First-principles data

the reaction Al(CH3CH(CH2)CH3)3* + Ti(N(CH3)2)2Cl2* → Al(CH3CH(CH2)CH3)3Cl* + Ti(N(CH3)2)2Cl* on Al-terminated Al3Ti(110) by rev-vdW-DF2 => Ti-Cl bond length in the transition state (breaking bond) 2.96 Å, r(Al···Cl) of the newly forming bond in the transition structure 3.17 Å, ν_imag of the transition state (magnitude, slab frozen) 53 cm⁻¹, Bader charge on the adsorbate in the transition state (net) -1.39 e, change in forward activation energy on including zero-point energy -0.07 eV
Al(C₂H₅)₂* + TiCl₄* -> Al(C₂H₅)₂Cl* + TiCl₃* on γ-TiAl(110) with Al termination by rev-vdW-DF2 (remark: the program warned about an electronic state; a reactant or product has no intact minimum) => Ti-Cl bond length in the transition state (breaking bond) 4.00 Å, r(Al···Cl) of the newly forming bond in the transition structure 3.26 Å, ν_imag of the transition state (magnitude, slab frozen) 57 cm⁻¹, Bader charge on the adsorbate in the transition state (net) -2.30 e
reaction TiCpCl3* + SiH3* → TiCpCl2* + SiH3Cl* on Si-terminated TiSi(210) (axes b < c < a) by rev-vdW-DF2 => Ti-Cl bond length in the transition state (breaking bond) 3.62 Å, r(Cl···Si) of the newly forming bond in the transition structure 2.77 Å, ν_imag of the transition state (magnitude, slab frozen) 86 cm⁻¹, Bader charge on the adsorbate in the transition state (net) -1.01 e, change in forward activation energy on including zero-point energy 0.00 eV
reaction TiCpCl3* → TiCpCl2* + Cl* on Si-terminated C49-TiSi2(021) (axes a < c < b) by rev-vdW-DF2 (remark: DFT didn't follow the whole path) => Ti-Cl bond length in the transition state (breaking bond) 2.43 Å, ν_imag of the transition state (magnitude, slab frozen) 42 cm⁻¹, Bader charge on the adsorbate in the transition state (net) -0.68 e, change in forward activation energy on including zero-point energy -0.01 eV
reaction Ti(N(CH3)2)2Cl* → Ti(N(CH3)2)2* + Cl* on N/Ti-terminated TiN(100) by rev-vdW-DF2 => Ti-Cl bond length in the transition state (breaking bond) 3.46 Å, ν_imag of the transition state (magnitude, slab frozen) 84 cm⁻¹, Bader charge on the adsorbate in the transition state (net) -0.52 e, change in forward activation energy on including zero-point energy -0.03 eV